Compound & Space group & Functional & Result \\
\hline
Fe₃Ir₂Co₃Ga₂ & P4mm & PBE & magnetic moment per atom 1.4 μ_B/atom \\
half-Heusler HfPtGe & F-43m & PBE & bulk elastic modulus 150 GPa \\